r²SCAN0 gives Pb2CaB2Se6 [C2/m, no. 12] a calculated lowest direct band-gap energy E_dir of 2.774 eV.